Computed values

- amorphous 5:1:3 indium-gallium-zinc oxide, nearest metal to an H on metal at an O vacancy holding one H (charge +1): HSE06 ΔSCF on r²SCAN geometries (remark: not checked against measurements; a learned potential made the glass; some sites include a lasting rearrangement of the glass) 1σ scatter in ΔEB(Zn 2p) over 6 sites where the atom is Zn 0.21 eV
- bare amorphous HfO₂ surface, ligand transfer O* + CF4 → O-CF3* + F*, which hands F to a top Hf atom (originally bonded to 5 O), 1.19 nm² cell: RPBE//r²SCAN+rVV10 (remark: not checked against measurements; one patch of a glass that a learned potential made) E_ads of the reactant prior to reaction (more negative = stronger binding) 0.27 eV, energy change from the separated reactants to the product -1.02 eV, ΔE_rxn (separated reactants → product, most favourable site found) -1.90 eV
- amorphous SiO₂ surface carrying 4.1 × 10¹⁴ OH/cm², band of the Hf-O stretch of OH bonded to Hf (the higher in wavenumber of 2 such; one mode per cell) at the reacting site after the step O-H* + O-Hf(OH)3* → (O)2Hf(OH)2* + H2O (earlier: HfCl4 binds at O-H and loses Cl as HCl, then H2O replaces the grafted group's Cl with OH, releasing HCl (three times)), 1.5 nm² cell: r²SCAN+rVV10 (remark: one small patch, and a learned potential made the glass; the product may have lower forms) d_avg of the bonds involved in the stretching mode 1.906 Å, Cartesian interatomic force constant along the bond 27.2 eV/Å²
- amorphous 1:4:1 indium-gallium-zinc oxide, Ga atom (bonded to 6 O; 4.00 Å from the defect) at an O vacancy (charge +2; the missing O was bonded to 3 Ga; nearest metals Ga at 2.4 Å, Ga at 2.7 Å, Ga at 2.9 Å, Ga at 3.3 Å and Ga at 3.5 Å): r²SCAN (remark: not checked against measurements; a learned potential made the glass; without the cell's charged background, about 0.2 eV higher per unit of positive charge; with the core hole its sign may differ) Ga 1s binding energy shift in the initial-state approximation, relative to the Ga mean in the pristine film 0.18 eV, change in the atom's initial-state Ga 1s binding energy on introducing the defect 0.23 eV